crystal & functional & E_ad of the most recently adsorbed O atoms [eV] & average O adsorption energy [eV] \\
\hline
O-covered Ru(0001) prepared by dosing 30 L of O2 at 400 K & BEEF-vdW (VASP) & -1.76 & -2.21 \\